When a missing oxygen atom in zircon (ZrSiO4) (total magnetization (μB): 1 for q = -1, 0 for q = -2, metastable minimum for q = -1) is calculated with HSE06 hybrid DFT (remark: the spin is unsure), the (-1/-2) double acceptor level above the valence band is 5.92 eV and the (-1/-2) double acceptor level below the conduction band is 0.54 eV.
When the TS2 structure for aqueous-phase Zr–O scission of Zr(OH)2F-OZr(OH)3 (a molecular model of ZrO2) by the HF2⁻ anion (3 further explicit waters, etchant at 1 mol/L, a path on which the metal first binds the new group; at this point: Zr-F forms) is calculated with ωB97M-V/SMD//B3LYP-D4, the forming-bond Zr–F Wiberg index is 0.09.
We ran optB88-vdW//rev-vdW-DF2 on decomposition of SiH3CH3* to CH3* + SiH3* on C54-structured TiSi2(111) with Si termination and a precoverage of 8.8 Si/nm² (supercell area of 1.36 nm²) (remark: not checked against measurements) and found that its reaction energy with each species adsorbed separately is -0.51 eV.
We ran transition-state theory on PBEsol with r²SCAN+rVV10's prefactor on a single Mg adatom at a B step (with a triangular microfacet) of Zn(0001) (remark: the same calculation in r2SCAN+rVV10 missed its lab check on barriers) and found that its rate constant k(25 °C) per path for hops along the step's lower edge is 5.1e+09 s⁻¹, its rate constant k(100 °C) per path for hops along the step's lower edge is 1.8e+10 s⁻¹ and its rate constant k(250 °C) per path for hops along the step's lower edge is 8.1e+10 s⁻¹.
We ran ωB97M-V/SMD//B3LYP-D4 on Int-1 of uncatalysed aqueous hydrolysis of Si–O in the SiO2 model cluster SiF3–OSi(OH)3 (4 further explicit waters, in pure water, associative path; at this point: adduct) and found that its Wiberg bond index (WBI) for the Si-O bond to the departing group is 0.70, its intrinsic atomic orbital (IAO) charge on the Si center is 2.05 e and its IAO atomic charge on the departing O atom is -1.03 e.
We ran RPBE on a Ga dangling bond with two Sb and one O back-bond near the Al2O3/Ga-terminated GaSb(001) interface (0.2 Å into the GaSb from interface 1, the upper cation-terminated (001) face of GaSb against Al2O3, total charge 0, reaction: Ga• + H2O → Ga-OH + H) (remark: one path at one site in one model; the released atom ends up bonded, not free; the products have a lower arrangement; not checked against measurements) and found that its EFS − E(DB⁰) − E(H2O, gas) is 0.80 eV.
We ran r²SCAN on HSE06 geometries on arsenic on the gallium site in GaP (gallium phosphide) (charge -1, spin 1/2, about C3v symmetry, nucleus: P with 3 Ga at 2.33 to 2.35 Å and 1 As at 2.42 Å, 2.42 Å from the atom with the most spin, mean of 3 alike) and found that its net unpaired spin inside the atomic Voronoi polyhedron is 0.126 electrons.
When NiAl (CsCl prototype) with Al replaced by Mn at the Σ5 [001](210) STGB (areal solute density 5.45 atoms/nm²) is calculated with r2SCAN meta-GGA, the min. Mn-Ni interatomic distance, d_min is 2.50 angstrom, the min. Mn-Al interatomic distance, d_min is 2.84 angstrom, the shortest manganese-manganese distance is 2.86 angstrom, the Bader partial charge on the Mn solute is 0.56 e, the extra boundary-normal displacement of the grains compared with the clean boundary (positive = expansion) is -0.02 angstrom and the Mn dopant magnetic moment is 3.75 μB.
When nitrogen substituting for oxygen in amorphous indium gallium zinc oxide (In:Ga:Zn = 2:3:1) (at an O site with original bond lengths of 1.81 and 1.87 Å (Ga–O) and 2.25 Å (In–O)) is calculated with r2SCAN meta-GGA (remark: a learned potential made the glass; not checked against measurements, and a related check on crystals missed; a single hole may be bound too weakly; one site in one model), the effective U of the defect is -0.70 eV.
When N on O's site at the perfect basal screw dislocation in ZnO (zinc oxide) (space group P63mc) (Burgers vector 1/3⟨11-20⟩, line along ⟨11-20⟩, core structure: shuffle set, in the middle of a six-membered ring, one defect per 12.9 Å of line) is calculated with r2SCAN meta-GGA (remark: this method missed its lab check in Si), the dislocation binding energy for a Fermi level 0.01 eV above the valence band maximum, positive if attractive is 0.51 eV and the dislocation binding energy for a Fermi level 1.19 eV above the valence band maximum, positive if attractive is 0.14 eV.
When a defect pair of nitrogen on the oxygen site and nitrogen on the oxygen site in anatase titanium dioxide (charge +4, C2 symmetry, local vibrational mode: the only one, mainly a stretch of N-N) is calculated with PBEsol at r²SCAN's lattice (remark: its lab check passed, but had no case like this), the wave number within the harmonic approximation is 2260 cm^-1.
We ran r²SCAN+rVV10//rev-vdW-DF2 on Al(N(CH3)2)3I adsorbed on Al/Cu-terminated θ-CuAl2(101) (remark: the same calculation in rev-vdW-DF2 missed its lab check) and found that its E_form (ref. Al(s), CH4(g), NH3(g), HI(g), H2(g)) is 1.59 eV.